DFT (PBEsol) predicts that Ir4ZnAlB4 (iridium zinc aluminum boride) in C2/m has a lattice parameter a of 12.60 angstrom, a b of 2.907 angstrom, a unit cell dimension c of 6.246 angstrom, a ρ of 13.55 g/cc, an avg. NN distance r_NN of 2.234 angstrom and a ∠(a, c) of the conventional cell of 104.4 degrees. DFT (PBEsol) predicts that the point defect Zn_Al (site 2 of 2) in ordered In0.5Ga0.5AlO3 in R3 (1 in 8) has a lattice parameter a of 5.040 angstrom, a unit cell dimension c of 13.46 angstrom, a ⟨d_NN⟩ (dopant site, 6-fold coordination) of 2.071 angstrom and a volume change per atom of 1.684 %. PBE+D3(BJ) predicts that the point defect Se_Cl in alpha-MgCl2 (under +2% of biaxial strain in the (0001) plane, 12.5% Se) has a lattice parameter a of 3.689 angstrom, a unit cell dimension c of 17.07 angstrom, a ⟨d_NN⟩ (dopant site, 3-fold coordination) of 2.629 angstrom and a volume change per atom of -1.583 %. DFT (PBEsol) predicts that pyrite-type PtP2 has a lattice parameter a of 5.702 angstrom. As measured, PtP2 (Pa-3) has a = 5.68 Å (C2 (pyrite type)). DFT (PBE) predicts that the point defect Pb_Li in LiAgF2 (lithium silver fluoride) in I-42d (1 in 8) has a lattice parameter a of 5.179 angstrom, a unit cell dimension c of 8.744 angstrom, a ⟨d_NN⟩ (dopant site, 4-fold coordination) of 2.352 angstrom and a volume change per atom of 6.033 %. DFT-LDA gives the point defect Ga_Mn in cubic RbMnF3 (1 in 8) a lattice parameter a of 4.149 angstrom, a ⟨d_NN⟩ (dopant site, 6-fold coordination) of 2.160 angstrom and a volume change per atom of 0.785 %. r2SCAN+D3(BJ) predicts that ordered ZrSnS3.5Se0.5 in P3m1 has a lattice parameter a of 3.679 angstrom and a unit cell dimension c of 23.87 angstrom. DFT (PBEsol) predicts that a (111) film of Ag3In (about 10 Å thick) has a lattice parameter a of 5.847 angstrom, an avg. NN distance r_NN of 2.899 angstrom and a geometric thickness (center to center of the outermost atoms) of 7.666 angstrom. DFT (PBE) predicts that WMoN in P2/m has a lattice parameter a of 5.025 angstrom, a b of 2.893 angstrom, a unit cell dimension c of 5.291 angstrom, a ρ of 13.38 g/cc, an avg. NN distance r_NN of 2.154 angstrom and a ∠(a, c) of the conventional cell of 108.5 degrees. DFT (PBEsol) gives the point defect Cl_O (site 12 of 12) in Sb2WO6 in P-1 (1 in 24) a lattice parameter a of 7.433 angstrom, a b of 7.753 angstrom, a unit cell dimension c of 10.33 angstrom, a mean distance between the dopant and the closest atom of 2.387 angstrom and a volume change per atom of 4.008 %. DFT (PBEsol) gives Li4In2GaAs (lithium indium gallium arsenide) in C2/m a lattice parameter a of 7.984 angstrom, a b of 4.576 angstrom, a unit cell dimension c of 8.025 angstrom, a ρ of 4.844 g/cc, an avg. NN distance r_NN of 2.725 angstrom and an average distance from Ga to its 14 nearest neighbors of 2.991 angstrom. DFT (PBEsol) predicts that GaSb (gallium antimonide) has a lattice parameter a of 6.110 angstrom, a ρ of 5.575 g/cc, an avg. NN distance r_NN of 2.646 angstrom and an average distance from Ga to its 4 nearest neighbors of 2.646 angstrom. In the lab, it shows a = 6.096 Å (zincblende, 298 K) and a density of 5.65 g/cm³ (sphalerite, X-ray density). rVV10 gives the point defect Al_Cu in Sn3CuO4 (tin copper oxide) in P4mm (1 in 4) a lattice parameter a of 3.884 angstrom, a unit cell dimension c of 9.351 angstrom, a ⟨d_NN⟩ (dopant site, 4-fold coordination) of 1.841 angstrom and a volume change per atom of 2.353 %. DFT (PBEsol) predicts that InGaAsSb in R3m has a lattice parameter a of 4.316 angstrom and a unit cell dimension c of 21.13 angstrom. r2SCAN meta-GGA predicts that Hg substituting for Ga in In2GaAlSb4 in P1 (1 in 4) has a lattice parameter a of 4.497 angstrom, a b of 7.786 angstrom, a unit cell dimension c of 7.823 angstrom, a ⟨d_NN⟩ (dopant site, 4-fold coordination) of 2.788 angstrom and a volume change per atom of 0.870 %. r2SCAN meta-GGA predicts that ordered Sc0.4In0.2Al0.4N in R-3m has a lattice parameter a of 3.096 angstrom and a unit cell dimension c of 37.72 angstrom. DFT (PBEsol) predicts that beta-tin-type InSb in I-4m2 has a lattice parameter a of 5.807 angstrom, a unit cell dimension c of 3.172 angstrom, a ρ of 7.346 g/cc, an avg. NN distance r_NN of 3.010 angstrom and a separation of the closest pair of atoms of 3.010 angstrom. When InSb (F-43m) is measured, the density is 5.775 g/cm³ (298 K). DFT (PBEsol) predicts that C substituting for N (site 2 of 2) in TaNbN in Cm (11.1% C) has a lattice parameter a of 5.278 angstrom, a b of 9.144 angstrom, a unit cell dimension c of 4.924 angstrom, a ⟨d_NN⟩ (dopant site, 6-fold coordination) of 2.150 angstrom and a volume change per atom of 0.447 %. r2SCAN meta-GGA predicts that MoAs in P63/mmc has a lattice parameter a of 3.350 angstrom and a unit cell dimension c of 13.33 angstrom. DFT (PBEsol) predicts that W substituting for Ta in ferroelectric LiTaO3 in R3c (1 in 8) has a lattice parameter a of 5.148 angstrom, a unit cell dimension c of 13.75 angstrom, a ⟨d_NN⟩ (dopant site, 6-fold coordination) of 1.947 angstrom and a volume change per atom of -0.060 %. DFT (PBEsol) predicts that Rb at the K position in tetragonal KO4Br in I4_1/a, No. 88 (1 in every 4 substituted) has a lattice parameter a of 5.557 angstrom, a unit cell dimension c of 13.14 angstrom, a ⟨d_NN⟩ (dopant site, 8-fold coordination) of 2.903 angstrom and a volume change per atom of 2.623 %. r2SCAN meta-GGA predicts that Cu2O in Pn-3m has a lattice parameter a of 4.247 angstrom. As measured, it has a = 4.26 Å (cubic). DFT (PBE) predicts that a sheet of ordered InI0.5Cl0.5 has a lattice parameter a of 4.793 angstrom, an avg. NN distance r_NN of 3.011 angstrom, a geometric thickness (center to center of the outermost atoms) of 3.602 angstrom, an average distance from I to its 5 nearest neighbors of 3.365 angstrom and an average distance from Cl to its 5 nearest neighbors of 3.292 angstrom. r2SCAN meta-GGA predicts that the point defect Bi_Ge (site 1 of 4) in Sn2Si3CGe4 in Imm2 (12.5% Bi) has a lattice parameter a of 3.975 angstrom, a b of 3.952 angstrom, a unit cell dimension c of 28.29 angstrom, a ⟨d_NN⟩ (dopant site, 4-fold coordination) of 2.643 angstrom and a volume change per atom of 4.091 %.